First-principles data

DFT (PBE) run on InSc2N3 (C2/m) finished: energy of formation = -1.1 eV per atom
r2SCAN meta-GGA run on InBSb2 (P-4m2) finished: lattice constant a = 4.096 Å, lattice constant c = 6.190 Å, density = 5.903 g/cm³, mean distance to the nearest neighbour = 2.486 Å, shortest distance from B to its first shell of neighbours = 2.394 Å, longest distance from B to its first shell of neighbours = 2.394 Å